Computed values

[PET-OMAD-S (machine-learned potential)] Ta3NbHf2C6 in P3m1: formation energy = -0.8 eV atom⁻¹
[LDA] NaGaGeO4 in I-4 (remark: doubtful: it includes the strain energy of another functional's geometry): formation energy = -2.0 eV atom⁻¹
[HSE06] SrAg5Zn in I-4m2 (remark: doubtful: it includes the strain energy of another functional's geometry): formation energy = -0.1 eV atom⁻¹
[rSCAN] Ru2HfP2 in I4/mmm: formation energy = -0.8 eV atom⁻¹
[RPA@r2SCAN] zinc blende beryllium telluride: formation energy = -0.6 eV atom⁻¹
[r2SCAN] Lu3AcO4Se2 in Cm: formation energy = -3.3 eV atom⁻¹
[PBEsol] Sn3PtLa in I4mm: formation energy = -0.7 eV atom⁻¹
[vdW-DF-cx] Ga2BAlN3As in Pm (remark: doubtful: it includes the strain energy of another functional's geometry): formation energy = -0.6 eV atom⁻¹
[PBEsol] ordered Mg0.25Cd0.5Hg0.25Te in P-42m: formation energy = -0.4 eV atom⁻¹
[rVV10] WTaTe4 in R3m: formation energy = -0.1 eV atom⁻¹
[PBEsol] Ag2SrSiSTe3 in Cm: formation energy = -0.5 eV atom⁻¹
[HSE06] ZrY3O in Pm-3m (remark: doubtful: it includes the strain energy of another functional's geometry): formation energy = -1.0 eV atom⁻¹
[LDA] InFe2Ta in Fm-3m: formation energy = -0.2 eV atom⁻¹
[PBEsol] CoFe4Cr in F-43m (remark: doubtful): formation energy = 0.1 eV atom⁻¹
[r2SCAN] RhPt2Ge2 in P-3m1: formation energy = -0.3 eV atom⁻¹
[BLYP] Cu2MoMg in P4/mmm: formation energy = 0.1 eV atom⁻¹